{"formula": "Hf3Ti3CN2", "sg": "P31m", "xc": "PET-OMat-S (machine-learned potential)", "lowest optical phonon frequency at Γ (imaginary shown as negative) [cm⁻¹]": 114.6}
{"formula": "Mo3GaC2", "sg": "P63/mmc", "xc": "PET-OMat-S (machine-learned potential)", "lowest optical phonon frequency at Γ (imaginary shown as negative) [cm⁻¹]": 55.53}
{"formula": "Fe6ZnSi", "sg": "P-6m2", "xc": "PET-OMat-S (machine-learned potential)", "lowest optical phonon frequency at Γ (imaginary shown as negative) [cm⁻¹]": 123.2}
{"formula": "Sn3PtNi12", "sg": "P4/mmm", "xc": "MACE-MPA-0 (machine-learned potential)", "lowest optical phonon frequency at Γ (imaginary shown as negative) [cm⁻¹]": 64.01}
{"formula": "Hf2Cr3Fe", "sg": "R-3m", "xc": "MACE-MPA-0 (machine-learned potential)", "lowest optical phonon frequency at Γ (imaginary shown as negative) [cm⁻¹]": 130.4}
{"formula": "LiNbTe2", "sg": "P63/mmc", "xc": "DFT (PBEsol)", "lowest optical phonon frequency at Γ (imaginary shown as negative) [cm⁻¹]": 36.43}
{"formula": "TaMnNi6", "sg": "P4/mmm", "xc": "rVV10", "lowest optical phonon frequency at Γ (imaginary shown as negative) [cm⁻¹]": 126.8}
{"formula": "PtCuZn4", "sg": "C2/m", "xc": "PET-OMAD-S (machine-learned potential)", "lowest optical phonon frequency at Γ (imaginary shown as negative) [cm⁻¹]": 90.99}
{"formula": "Na2LiAg3C6", "sg": "R32", "xc": "PET-OMat-S+D3(BJ) (machine-learned potential)", "lowest optical phonon frequency at Γ (imaginary shown as negative) [cm⁻¹]": 29.97}
{"formula": "ZrScAg8", "sg": "C2/m", "xc": "DFT (PBEsol)", "lowest optical phonon frequency at Γ (imaginary shown as negative) [cm⁻¹]": 56.85}
{"formula": "SrSn2Sb2", "sg": "R-3m", "xc": "MACE-MPA-0 (machine-learned potential)", "lowest optical phonon frequency at Γ (imaginary shown as negative) [cm⁻¹]": 46.80}
{"formula": "Y2AsSb", "sg": "P4/mmm", "xc": "SevenNet-0 (machine-learned potential)", "lowest optical phonon frequency at Γ (imaginary shown as negative) [cm⁻¹]": 57.16}
{"formula": "C16H8N2", "sg": "P-1", "case": "at a pressure of 2 GPa", "xc": "PET-OMat-S+D3(BJ) (machine-learned potential)", "lowest optical phonon frequency at Γ (imaginary shown as negative) [cm⁻¹]": 80.89}
{"formula": "C40H60N2O6", "sg": "P-1", "xc": "rVV10", "lowest optical phonon frequency at Γ (imaginary shown as negative) [cm⁻¹]": 42.81}
{"formula": "MgRhNiIn", "sg": "F-43m", "xc": "DFT (PBEsol)", "lowest optical phonon frequency at Γ (imaginary shown as negative) [cm⁻¹]": 147.0}
{"formula": "W3TaSi8", "sg": "Cmmm", "xc": "MACE-MPA-0 (machine-learned potential)", "lowest optical phonon frequency at Γ (imaginary shown as negative) [cm⁻¹]": 112.3}
{"formula": "MgHf3Pt2", "sg": "P4/mmm", "xc": "DFT (PBEsol)", "lowest optical phonon frequency at Γ (imaginary shown as negative) [cm⁻¹]": 61.47}
{"formula": "Co3Cu2", "sg": "R-3m", "xc": "MACE-MPA-0 (machine-learned potential)", "lowest optical phonon frequency at Γ (imaginary shown as negative) [cm⁻¹]": 74.48}
{"formula": "Sr3ZnS4", "sg": "P4/mmm", "xc": "DFT (PBEsol)", "lowest optical phonon frequency at Γ (imaginary shown as negative) [cm⁻¹]": -166.6}
{"formula": "Ti5W4Ir", "sg": "P4/mmm", "xc": "DFT (PBEsol)", "lowest optical phonon frequency at Γ (imaginary shown as negative) [cm⁻¹]": 46.77}
{"formula": "SrCaMgSi7", "sg": "P-4m2", "xc": "PET-OMat-S (machine-learned potential)", "lowest optical phonon frequency at Γ (imaginary shown as negative) [cm⁻¹]": -51.61}
{"formula": "Zn5Sc3", "sg": "Cmmm", "xc": "PET-OMAD-S (machine-learned potential)", "lowest optical phonon frequency at Γ (imaginary shown as negative) [cm⁻¹]": 35.54}
{"formula": "BaIrRhP2", "sg": "I-4m2", "xc": "DFT (r2SCAN)", "lowest optical phonon frequency at Γ (imaginary shown as negative) [cm⁻¹]": 76.23}
{"formula": "Cd3HgSSe3", "sg": "Pm", "xc": "PET-OMAD-S (machine-learned potential)", "lowest optical phonon frequency at Γ (imaginary shown as negative) [cm⁻¹]": 21.28}